Computed values

* interstitial B at the coincidence heterointerface joining Si-terminated NiSi2(111) to N-terminated TiN(111), one solute atom per 0.88 nm², matched at 7:12 surface cells, rotated by 10.9°, TiN strained by -2.8% and -2.8%: RPBE (remark: the same calculation in r2SCAN missed its lab check; an idealized interface, with no sites tried inside the TiN; the conductor would break within itself first; the fracture surfaces are metastable) Rice-Wang change in the work of separation per solute atom (negative if embrittling) (solute on the NiSi2 fracture surface) 0.57 eV
* Pd at the coincidence interface of Cu(111) with Ta-terminated rock-salt TaN(111), one solute atom per 0.72 nm², matched at 13:9 surface cells, rotated by 13.9°, TaN strained by -2.3% and -2.3%: r²SCAN (remark: this method missed its lab check; an idealized interface, with no sites tried inside the TaN; the partner has distorted; the conductor would break within itself first) Rice-Wang change in the work of separation per solute atom (negative if embrittling) (solute on the Cu fracture surface) -0.11 eV, change in the work of separation per area (solute on the Cu fracture surface) -0.02 J/m²
* Nb substituting for Rh at the Σ5 (310)[001] symmetric tilt grain boundary in RhAl with the CsCl structure, one solute atom per 0.84 nm²: PBEsol (remark: not checked against measurements) Rice-Wang change in the work of separation per solute atom (negative if embrittling) (solute at its most stable site on either fracture surface) 0.53 eV
* Mn_Co at the Σ9 (221)[1-10] STGB in fluorite-structured CoSi2, one solute atom per 1.27 nm²: r²SCAN (remark: not checked against measurements; a lower, rearranged form isn't counted; the fracture surfaces are metastable) Rice-Wang change in the work of separation per solute atom (negative if embrittling) (solute at its most stable site on either fracture surface) -0.82 eV, change in the work of separation per area (solute at its most stable site on either fracture surface) -0.10 J/m², free-surface segregation energy from a substitutional site in bulk CoSi2 (negative if bound) (solute at its most stable site on either fracture surface) -1.41 eV
* Cr substituting for Al at the Σ3 (111)[1-10] symmetric tilt grain boundary in RuAl with the CsCl structure, one solute atom per 0.62 nm²: RPBE (remark: not checked against measurements; the fracture surfaces are metastable) Rice-Wang change in the work of separation per solute atom (negative if embrittling) (solute at its most stable site on either fracture surface) -0.65 eV
* interstitial N at the coincidence interface of C54 TiSi2(001) with N-terminated wurtzite AlN(000-1), one solute atom per 0.79 nm², matched at 4:9 surface cells, rotated by 0.1°, AlN strained by 2.5% and 1.9%, with a the shortest axis and c the longest: RPBE (remark: the same calculation in r2SCAN missed its lab check; an idealized interface, with no sites tried inside the AlN; on the faces it's nearly two separate defects; the fracture surfaces are metastable; may depend strongly on the coverage; the conductor would break within itself first; includes a transfer of charge that parted faces wouldn't have) Rice-Wang change in the work of separation per solute atom (negative if embrittling) (solute on the AlN fracture surface) 0.22 eV
* Y at the Σ3 (111)[1-10] symmetric tilt grain boundary in bcc Mo, one solute atom per 0.69 nm²: RPBE (remark: only its sign in r2SCAN was checked against measurements) Rice-Wang change in the work of separation per solute atom (negative if embrittling) (solute left where the cleavage finds it) -0.27 eV
* nitrogen solute at the Σ3[1-10](111) symmetrical tilt grain boundary in body-centered cubic tantalum, one solute atom per 0.76 nm²: RPBE (remark: only its sign in r2SCAN was checked against measurements) Rice-Wang change in the work of separation per solute atom (negative if embrittling) (solute at its most stable site on either fracture surface) 0.33 eV
* zinc at the coincidence-lattice interface between the (0001) face of Ru and the (001) face of TiN, one solute atom per 1.01 nm², matched at 16:11 surface cells, rotated by 4.3°, TiN strained by 3.1% and -0.2%: RPBE (remark: the same calculation in r2SCAN missed its lab check; an idealized interface, with no sites tried inside the TiN) Rice-Wang change in the work of separation per solute atom (negative if embrittling) (solute on the Ru fracture surface) -0.27 eV
* Nb at the Σ3 (112)[1-10] symmetric tilt grain boundary in fcc Rh, one solute atom per 0.71 nm²: r²SCAN (remark: only its sign was checked against measurements) Rice-Wang change in the work of separation per solute atom (negative if embrittling) (solute at its most stable site on either fracture surface) -0.35 eV, change in the work of separation per area (solute at its most stable site on either fracture surface) -0.08 J/m²
* Cu at the Σ9 (114)[1-10] symmetric tilt grain boundary in bcc W, one solute atom per 0.85 nm²: PBEsol (remark: only its sign in r2SCAN was checked against measurements) Rice-Wang change in the work of separation per solute atom (negative if embrittling) (solute at its most stable site on either fracture surface) -1.03 eV
* nickel at the coincidence-lattice interface between the (111) face of Rh and the (001) face of TiN, one solute atom per 1.00 nm², matched at 16:11 surface cells, rotated by 4.3°, TiN strained by 2.4% and -0.8%: PBEsol (remark: the same calculation in r2SCAN missed its lab check; an idealized interface, with no sites tried inside the TiN) Rice-Wang change in the work of separation per solute atom (negative if embrittling) (solute on the TiN fracture surface) 2.17 eV